Computed values

HSE06 run on ordered Sc3Zr0.5Ti0.5O (Cm, no. 8) finished: theoretical electronic band gap = 0.00 eV